Crystal	Symmetry	Theory	Formation energy from the elements [eV/atom]
LuGa2N3	Imm2	HSE	-0.81
tetragonal Ta8AlGaGe2	P422	r²SCAN	-0.32